* a-SiO₂ with a surface OH coverage of 4.1 per nm², bis(cyclopentadienyl)ruthenium adsorbed on a full inhibitor layer of butylphosphonic acid (bound by BuPO3H2 + OH* → PC4H10O3* + H2O; 3.4 per nm²), 1.45 nm² periodic slab, gas held at 10 Pa: transition-state theory on HSE06-D3(BJ)//r2SCAN+rVV10 (remark: not checked against measurements; one patch of a glass that a learned potential made; the slab has a lower form; with estimated vibrations) log10 of the equilibrium fractional coverage of the molecular (non-dissociated) precursor state at 250 °C, ignoring its reactions -5.5